Computed values

PBEsol predicts that the (001) face of KCl (muriate of potash) (12.4 Å film) has a mean distance to the nearest neighbour of 3.101 Å, a distance between the film's outermost nuclei of 9.375 Å and a shortest distance between two atoms of 3.091 Å.
PBE gives the (100) face of MnP-type vanadium(II) sulfide (8.8 Å film) a mean distance to the nearest neighbour of 2.319 Å, a distance between the film's outermost nuclei of 8.914 Å and a shortest distance between two atoms of 2.287 Å.
PBEsol predicts that the (100) surface of InGa2P3 (Imm2) (7.9 Å film) has a mean distance to the nearest neighbour of 2.366 Å, a distance between the film's outermost nuclei of 6.476 Å and a shortest distance between two atoms of 2.320 Å.
PBEsol predicts that the (010) surface of TiVSi4 (Amm2) (5.2 Å film) has a mean distance to the nearest neighbour of 2.465 Å, a distance between the film's outermost nuclei of 3.804 Å and a shortest distance between two atoms of 2.390 Å.
PBEsol predicts that the (110) face of Ni<sub>2</sub>Au<sub>3</sub>Al<sub>3</sub> (P4mm) (4.6 Å film) has a mean distance to the nearest neighbour of 2.517 Å, a distance between the film's outermost nuclei of 2.685 Å and a shortest distance between two atoms of 2.364 Å.
PBE predicts that the (010) face of ZrGeO<sub>4</sub> (zirconium orthogermanate) (Cmmm) (13.5 Å film) has a mean distance to the nearest neighbour of 1.947 Å, a distance between the film's outermost nuclei of 12.87 Å and a shortest distance between two atoms of 1.860 Å.
PBE predicts that the (010) face of InGaAlP<sub>3</sub> (Imm2) (8.0 Å film) has a mean distance to the nearest neighbour of 2.395 Å, a distance between the film's outermost nuclei of 6.548 Å and a shortest distance between two atoms of 2.341 Å.
PBE gives the (100) face of Fe<sub>5</sub>Ni (Cmmm) (6.0 Å film) a mean distance to the nearest neighbour of 2.447 Å, a distance between the film's outermost nuclei of 4.031 Å and a shortest distance between two atoms of 2.405 Å.